DFT results

crystal & system & theory & remark & lower limit of log_10[R_uptake(W(110))/R_uptake(Si3N4)] at 250 °C & lower limit of log_10[R_uptake(W(110))/R_uptake(Si3N4)] at 400 °C & upper limit of the common logarithm of the uptake rate on W(110) divided by that on Si3N4, 250 °C & upper limit of the common logarithm of the uptake rate on W(110) divided by that on Si3N4, 400 °C \\
\hline
pristine W(110) compared with an amorphous Si3N4 surface carrying 4.3 NH2 and 4.3 NH groups per nm² & initial uptake of WCl5 after the inhibitor acetic acid (100 Pa; a layer with a one-molecule gap in each cell wherever it stays), partial pressure of the precursor: 10 Pa & transition-state theory on r²SCAN+rVV10 (no better than guessing on published processes) & this method missed its lab check on sticking probabilities; first steps on ideal surfaces, not a film's selectivity; one patch of a glass that a learned potential made; the limits are for a further step that takes 1 s or no time; the slab has a lower form; this approach missed its lab check on selectivity; uptake on Si3N4 is rough; uptake on W(110) is rough & -6.1 & -4.6 & 6.5 & -2.4 \\